{"formula": "monoclinic InAl₇N₈", "sg": "Cm, no. 8", "case": "Li replacing In, an ordered alloy", "xc": "HSE06", "shortest Li–N separation, defect charge +4 [Å]": 1.81, "Li off-site displacement, q = +4 [Å]": 1.06, "shortest Li–N separation, defect charge +1 [Å]": 1.90, "Li off-site displacement, q = +1 [Å]": 0.09, "shortest Li–N separation, defect charge 0 [Å]": 1.87, "Li off-site displacement, q = 0 [Å]": 0.20}
{"formula": "interstitial Co in amorphous As₂Se₃", "case": "charge +3, Fermi level at mid-gap, mean over cells' lowest sites", "xc": "PBEsol on r²SCAN geometries", "remark": "not checked against measurements; a learned potential made the glass; charge or spin leaves the guest in some cells; the guest binds to a flaw of the glass in some cells; this method may prefer other sites", "solution energy with bulk cobalt as the reference state [eV]": 1.46, "E_sol (ref. free Co atom) [eV]": -4.36}
{"formula": "an extra Rh atom in amorphous SnO2", "case": "Fermi level at mid-gap", "xc": "PBEsol on r²SCAN geometries", "remark": "not checked against measurements; a learned potential made the glass; charge or spin leaves the guest in some cells; this method may prefer other sites", "stable charge state q [e]": 3}
{"formula": "amorphous In-Ga-Zn-O (In:Ga:Zn = 3:1:1)", "case": "O atom (bonded to 2 In, 1 Ga and 1 Zn at 1.86 to 2.17 Å), defect-free, quenched sample 8", "xc": "r²SCAN with semicore states", "remark": "such values missed their lab check; a learned potential made the glass", "¹⁷O quadrupole coupling constant (C_Q) [MHz]": 4.20}
{"formula": "O vacancy with added H near the amorphous Hf₀.₅Zr₀.₅O₂/amorphous SiO₂ interface", "case": "1.2 Å into the amorphous Hf0.5Zr0.5O2 from interface 1", "xc": "r2SCAN", "remark": "one site in one model; a metastable level in HSE06; the passivant doesn't stay bonded at the defect; includes a wider rearrangement of the stack; the same calculation in HSE06 missed its lab check", "(+3/+2) charge transition level above the VBM of amorphous Hf₀.₅Zr₀.₅O₂ [eV]": 3.91}
{"formula": "hexagonal La₂O₃", "sg": "P-3m1, no. 164", "case": "defect pair of Y replacing La and Al replacing La, charge 0, C1 but nearly Cs symmetry, local vibrational mode: the 4th highest of 4", "xc": "r2SCAN", "fraction of the mode's kinetic energy on one O atom 1.81 Å from the defect Al atom": 0.28, "kinetic energy distribution (KED) fraction for the Al atom in the defect": 0.23, "fraction of the mode's kinetic energy on an O atom 1.80 Å from the defect's Al (larger fraction of 2 such atoms)": 0.22, "proportion of the vibrational mode's kinetic energy carried by an O neighbour 1.80 Å away from the Al of the defect (lesser share of 2 such neighbours)": 0.08, "fraction of the mode's kinetic energy on one O atom 1.78 Å from the defect Al atom": 0.07, "vibration angle of the defect's Al atom with respect to the c-axis [°]": 31}
{"formula": "an extra Y atom in amorphous W50Si20N30", "case": "relaxed from the largest voids, mean over sites", "xc": "RPBE on r²SCAN geometries", "remark": "not checked against measurements; a learned potential made the glass; an estimate, as the glass settled further at some sites", "solution energy with bulk yttrium as the reference state [eV]": -1.05}
{"formula": "B segregated to the coincidence interface between Rh(111) and Ti(0001)", "case": "one solute atom per 1.00 nm², matched at 16:13 surface cells, rotated by 13.9°, Ti strained by 1.6% and 1.6%", "xc": "r2SCAN", "remark": "this method missed its lab check; an idealized interface, with no sites tried inside the Ti; a lower structure may exist; a lower, rearranged form on a fracture surface isn't counted; the conductor would break within itself first", "change in Griffith work of interfacial separation per solute atom (Rice-Wang, negative if embrittling), solute on the rhodium fracture surface [eV]": -0.10, "change in ideal work of separation per area, solute remaining on the Rh surface [J m⁻²]": -0.02}
{"formula": "bare (10-10) surface of AlN", "case": "ordered monolayer of the carboxylic acid C13H10O2 (R-COOH → RCOO* + H*, R = biphenyl-4-yl, H* on a surface anion), 3.24 molecules per nm², 1 per cell", "xc": "r²SCAN+rVV10 on rev-vdW-DF2 geometries", "remark": "not checked against measurements", "ΔE_rxn per molecule (vs uncoated surface + gas, negative if favourable) [eV]": -5.57}
{"formula": "amorphous Al2O3 with 7.2 F per nm²", "case": "etch step HBr(g) → Br (on 1 Al) + H (on 1 O), with the surface's O-Al and O-Al parted (HBr splitting its H-Br bond, starting over Al and O), 1.11 nm² cell", "xc": "r²SCAN+rVV10", "remark": "not checked against measurements; one patch of a glass that a learned potential made; other bonds change too; the surface is metastable, as it has a lower form", "reaction energy of the same dissociation, from separated reactants to the lowest product found (bonding may differ from the equation) [eV]": -1.55}
{"formula": "ferroelectric LiNbO3", "sg": "R3c", "case": "Ir on Nb's site", "xc": "r2SCAN", "shortest Ir–O separation, defect charge -2 [Å]": 2.02, "Ir off-site displacement, q = -2 [Å]": 0.17}
{"formula": "hexagonal Ta₂AlC", "sg": "P6₃/mmc, no. 194", "case": "Nᵢ migration, in the fastest direction, within the (001) plane, under 1 bar of N2, as if the solution stayed dilute and no compound formed", "xc": "r²SCAN + harmonic transition-state theory", "remark": "not checked against measurements; one saddle of the network is mostly a move of host atoms, with an assumed prefactor; beyond the dilute limit, so only a formal value", "log10 P (permeability in atoms/m/s, T = 100 °C)": 1.9, "log10 P (permeability in atoms/m/s, T = 400 °C)": 9.0, "log10 P (permeability in atoms/m/s, T = 800 °C)": 12.3}
{"formula": "β-Si₃N₄(0001) surface with 6.0 NH₂/nm² and 6.0 NH/nm²", "case": "reaction N-H* + SiMe4 → N-SiMe3* + CH4 (first ligand exchange), 1.50 nm² cell", "xc": "transition-state theory on r²SCAN+rVV10", "remark": "this method missed its lab check on barriers", "log10 of the rate constant (s⁻¹) for reaction from the adsorbed state at 100 °C": -18.0, "log10 of the rate constant (s⁻¹) for reaction from the adsorbed state at 200 °C": -11.6, "log10 of the rate constant (s⁻¹) for reaction from the adsorbed state at 300 °C": -7.4, "log10 of the rate constant (s⁻¹) for reaction from the adsorbed state at 400 °C": -4.5}
{"formula": "hexagonal Pd₂Si", "sg": "P-62m, no. 189", "case": "Hf impurity, rich limits set by the pure elements or spontaneous vacancies, ignoring other compounds", "xc": "PBEsol on r²SCAN geometries", "remark": "the same calculation in r2SCAN missed its lab check; this route is in doubt", "activation energy for Pd-vacancy-mediated diffusion at equilibrium under Pd-rich conditions, referenced to the most stable site [eV]": 4.75, "activation energy for Pd-vacancy-mediated diffusion at equilibrium under Si-rich conditions, referenced to the most stable site [eV]": 2.04}
{"formula": "gas-phase protolysis Pt(MeCp)(CH3)3 + HBr → Pt(MeCp)(CH3)2Br + CH4", "xc": "ωB97M-V//ωB97X-D3(BJ)", "remark": "this method missed its lab check on transition metals' reaction enthalpies", "298 K reaction enthalpy [kJ mol⁻¹]": -98.8, "Δ_rG(100 °C, 1 bar) [kJ mol⁻¹]": -95.1, "Δ_rG(200 °C, 1 bar) [kJ mol⁻¹]": -94.2, "Δ_rG(300 °C, 1 bar) [kJ mol⁻¹]": -93.3, "Δ_rG(400 °C, 1 bar) [kJ mol⁻¹]": -92.2}
{"formula": "amorphous HfO₂ on an amorphous InGa₃Zn₂O₈ substrate", "case": "O atom (bonded to 3 Hf at 2.07 to 2.20 Å and 1 In at 2.45 Å; 2.5 Å from the defect's centre; 0.6 Å into the amorphous HfO2 from the interface) at an O vacancy (charge 0; 2.0 Å into the amorphous HfO2 from the interface) in a stack", "xc": "r²SCAN ΔSCF on HSE06 geometries", "remark": "atoms' shifts narrowly missed their lab check; one small model of the interface; this charge may be bound only by the small cell", "O 1s CLS vs. mean BE inside defect-free a-HfO₂ [eV]": 0.69}
{"formula": "amorphous In-Ga-Zn-O (In:Ga:Zn = 1:2:1)", "case": "O atom (bonded to 3 In and 1 Zn; 3.49 Å from the defect) at interstitial H (charge -1; as a hydroxyl; nearest metals Ga at 2.5 Å, In at 2.7 Å, In at 3.0 Å, Ga at 3.1 Å and Zn at 3.1 Å)", "xc": "r2SCAN", "remark": "not checked against measurements; a learned potential made the glass; it may ionize in a larger cell; metals trap two of the electrons, and in HSE06 such forms are almost never as stable as charge +1; without the cell's charged background, about 0.2 eV higher per unit of positive charge; with the core hole its sign may differ", "initial-state contribution to the O 1s binding energy shift from the average over O atoms in the defect-free film [eV]": 0.23, "defect-induced initial-state shift in the O 1s binding energy of the same atom [eV]": -0.06}
{"formula": "bare tungsten (110) substrate", "case": "band of the bend of CH bonded to two C and three W (mixed with the skeletal bend at CH bonded to two C and three W; bend of CH bonded to two C and two W; the 3rd highest in wavenumber of 3 such; one mode per cell) at the reacting site after the step RuCp2 → Ru(C5H5)* + C5H5*, 1.1 nm² cell", "xc": "r²SCAN+rVV10", "remark": "such values missed their lab check in r2SCAN+rVV10; the product may have lower forms", "harmonic vibrational frequency [1/cm]": 751}
{"formula": "V_N–H pair near the Al₂O₃/GaN(0001) heterointerface", "case": "0.9 Å into the GaN from interface 2, the N face, (000-1), of GaN against Al2O3", "xc": "HISS", "remark": "one site in one model; includes a wider rearrangement of the stack; the passivant doesn't stay bonded at the defect; an unsure charge correction; not checked against measurements", "E_b vs. free H atom (E_F = E_v + E_g/2 in GaN, > 0 if bound) [eV]": 2.15}
{"formula": "O-deficient, Nd-doped monoclinic HfO₂ (P21/c), 6.25% of cation sites holding Nd and 1.56% of O sites empty for charge neutrality", "case": "clamped to the polar phase's (001) plane at -2% biaxial strain, in its own lowest orientation, one quasi-random Hf30Nd2O63 cell", "xc": "PBEsol", "remark": "not checked against measurements", "total energy relative to the ferroelectric orthorhombic (Pca2_1) film [meV per formula unit]": -26.0}
{"formula": "amorphous oxide of In and Ga in the atomic ratio 2:1", "case": "O atom (bonded to 1 In and 2 Ga; 2.77 Å from the defect) at interstitial H (charge -1; as a hydroxyl; nearest metals Ga at 2.5 Å, In at 2.6 Å, In at 2.7 Å, Ga at 2.8 Å and In at 3.5 Å)", "xc": "LAK on r²SCAN geometries", "remark": "such values missed their lab check; a learned potential made the glass; it may ionize in a larger cell; metals trap two of the electrons, and in HSE06 such forms are almost never as stable as charge +1; the sign means little, as η is near 1", "¹⁷O quadrupole coupling constant (C_Q) [MHz]": -3.20}
{"formula": "gaseous HfCl2I", "case": "name: dichloroiodohafnium", "xc": "binary-encounter-Bethe (BEB) theory on G0W0 levels//ωB97X-D3(BJ)", "remark": "not checked against measurements", "maximum total ionisation cross section by electron impact [Å²]": 16.6, "electron energy at the ionization cross section maximum [eV]": 62}
{"formula": "bare Pt(111) slab", "case": "Co atom (in C12H9Co2O6; bonded to 4 C; one of 2 alike) of reacted dicobalt hexacarbonyl tert-butylacetylene (split into C12H9Co2O6 (on Pt) and H (on Pt)), coverage 0.94 per nm²", "xc": "PBEsol ΔSCF on r²SCAN+rVV10 geometries", "remark": "not checked against measurements; other products may be lower; less sure for a transition metal in a compound", "core-level Co 2p3/2 binding-energy shift (relative to Co bonded to 5 C and Co in gaseous CCTBA, after adding the adsorbate-free surface's work function) [eV]": -1.87}
{"formula": "the reaction IrCl3* → IrCl2* + Cl* on Ir(111) precovered with 7.8 CH3 per nm²", "case": "1.03 nm² cell", "xc": "harmonic transition-state theory on RPBE//rev-vdW-DF2", "remark": "may be too fast, as any rise to the separated fragments isn't counted", "log10(reaction probability per collision from the gas) at 300 °C, site blocking by the layer ignored": -16.2}